Sc2SeS [R-3m, no. 166]; r²SCAN; formation energy -1.98 eV per atom